MACE-MPA-0 (machine-learned potential) run on SrNiSi2 (space group R-3m) finished: lowest optical phonon frequency at Γ (imaginary shown as negative) = 123.7 cm-1
PET-OMat-S (machine-learned potential) run on TaVSi (space group P4/nmm, no. 129) finished: lowest optical phonon frequency at Γ (imaginary shown as negative) = 95.83 cm-1